First-principles data

| Crystal | Symmetry | Method | Result |
|---|---|---|---|
| YSc5AlN7 | R3m | r2SCAN | electron effective mass 0.27 electron masses |
| ordered Si₀.₅Ge₀.₅ | P3m1 | HSE06 | formation energy 0.02 eV per atom |